According to rev-vdW-DF2, the transition-state structure for O diffusing into the Ir(100) slab (1.7 O atoms/nm², between its most stable site on the surface and that up to 2.15 Å deep) (remark: the real surface reconstructs, unlike this one) has a z(O) − z(top atoms of clean surface) of -0.08 Å, a minimum O–Ir interatomic distance of 1.99 Å and an atoms-in-molecules (AIM) charge of oxygen of -0.83 e.
According to rev-vdW-DF2, O in a subsurface interstitial site below the Si-terminated (10$\bar{1}$1) face of MoSi$_{2}$ in its hexagonal form (1.4 O atoms/nm², most stable site 2.15 to 4.3 Å deep) has a z(O) − z(top atoms of clean surface) of -3.42 Å, a minimum O–Si interatomic distance of 1.68 Å, a minimum O–Mo interatomic distance of 2.03 Å and an atoms-in-molecules (AIM) charge of oxygen of -1.64 e.
According to rev-vdW-DF2, subsurface O_i in CuAl$_{2}$(001) (θ phase, Al termination) (the most weakly bound atom of an adsorbed layer of 5.5 O atoms/nm² (4 per cell), with the others left on the surface, most stable site 2.15 to 5 Å deep) has a z(O) − z(top atoms of clean surface) of -3.66 Å, a minimum O–Al interatomic distance of 1.87 Å, a distance d_O–O to the nearest neighbouring O of the overlayer of 5.86 Å and an atoms-in-molecules (AIM) charge of oxygen of -1.83 e.
At the rev-vdW-DF2 level, atomic O on the Al-terminated NiAl(100) surface (the most weakly bound atom of an adsorbed layer of 4.5 O atoms/nm² (3 per cell), with the others left on the surface, most stable site) (remark: the layer reconstructs the surface, and other reconstructions may be lower) shows a z(O) − z(top atoms of clean surface) of 1.26 Å, a minimum O–Al interatomic distance of 1.84 Å, a distance d_O–O to the nearest neighbouring O of the overlayer of 3.05 Å and an atoms-in-molecules (AIM) charge of oxygen of -1.70 e.
At the rev-vdW-DF2 level, the TS geometry for migration of atomic oxygen into the IrAl(110) surface terminated by both Al and Ir (the most weakly bound atom of an adsorbed layer of 5.9 O atoms/nm² (3 per cell), with the others left on the surface, between its most stable site up to 2.15 Å deep and that 2.15 to 4.3 Å deep) (remark: the saddle leads to a state with another adatom moved) shows a z(O) − z(top atoms of clean surface) of -2.30 Å, a minimum O–Al interatomic distance of 1.77 Å, a minimum O–Ir interatomic distance of 2.00 Å, a distance d_O–O to the nearest neighbouring O of the overlayer of 3.12 Å and an atoms-in-molecules (AIM) charge of oxygen of -1.34 e.
According to rev-vdW-DF2, the transition state for diffusion of O into the Si-terminated C49-TiSi2(021) surface (axes a < c < b, 1.2 O atoms/nm², between its most stable site up to 2.37 Å deep and that 2.37 to 4.73 Å deep) (remark: the real surface would probably be partly covered by its own adatoms) has a z(O) − z(top atoms of clean surface) of -3.25 Å, a minimum O–Si interatomic distance of 1.71 Å, a minimum O–Ti interatomic distance of 2.00 Å and an atoms-in-molecules (AIM) charge of oxygen of -1.62 e.
At the rev-vdW-DF2 level, subsurface interstitial O under the Si-terminated Mo3Si(110) surface (the most weakly bound atom of an adsorbed layer of 10.3 O atoms/nm² (7 per cell), with the others left on the surface, most stable site up to 2.15 Å deep) (remark: metastable, as a structure with another adatom moved lies over 1 eV lower) shows a z(O) − z(top atoms of clean surface) of -0.72 Å, a minimum O–Mo interatomic distance of 1.94 Å, a distance d_O–O to the nearest neighbouring O of the overlayer of 2.65 Å and an atoms-in-molecules (AIM) charge of oxygen of -1.13 e.
At the rev-vdW-DF2 level, the TS geometry for migration of atomic oxygen into the RuAl(110) surface terminated by both Al and Ru (the most weakly bound atom of an adsorbed layer of 5.3 O atoms/nm² (4 per cell), with the others left on the surface, between its most stable site up to 2.15 Å deep and that 2.15 to 4.3 Å deep) shows a z(O) − z(top atoms of clean surface) of -2.84 Å, a minimum O–Al interatomic distance of 1.85 Å, a minimum O–Ru interatomic distance of 2.01 Å, a distance d_O–O to the nearest neighbouring O of the overlayer of 4.22 Å and an atoms-in-molecules (AIM) charge of oxygen of -1.49 e.
At the rev-vdW-DF2 level, O at a subsurface interstitial site of the Co/Si-terminated CoSi$_{2}$(110) surface (1.2 O atoms/nm², most stable site 2.15 to 4.3 Å deep) shows a z(O) − z(top atoms of clean surface) of -2.20 Å, a minimum O–Si interatomic distance of 1.69 Å, a minimum O–Co interatomic distance of 1.87 Å and an atoms-in-molecules (AIM) charge of oxygen of -1.55 e.
At the rev-vdW-DF2 level, the transition state for diffusion of O into the Al-terminated Al3Ti(110) surface (the most weakly bound atom of an adsorbed layer of 5.7 O atoms/nm² (4 per cell), with the others left on the surface, between its most stable site on the surface and that up to 2.15 Å deep) (remark: the highest saddle may be that of a move along the surface; the saddle leads to a state with another adatom moved) shows a z(O) − z(top atoms of clean surface) of 0.24 Å and a distance d_O–O to the nearest neighbouring O of the overlayer of 2.54 Å.